Q: What does PET-MAD-S 1.6 (machine-learned potential) give for orthorhombic ordered In0.5Al0.5Sb in Ima2?
A: The E − E(P-4m2 ordering) is 2.063 meV atom⁻¹.

Task: estimate the DFT-PBEsol result for rhombohedral ScInO3 in R-3 (under biaxial strain of -0.5% in the (0001) plane).
Answer: a 5.429 Å, unit cell dimension c 15.26 Å, ρ 5.313 g/cc, average distance from each atom to its closest neighbor 2.063 Å, minimum first-shell coordination distance d_min of In 2.178 Å and maximum first-shell bond length around indium 2.182 Å